First-principles data

orthorhombic Ti$_2$SrPbO$_6$ (space group Amm2), fixed BaSrTi$_2$O$_6$ cell | SevenNet-l3i5 (machine-learned potential) (remark: without LO-TO splitting) | highest-frequency Γ mode without LO–TO splitting 660 cm-1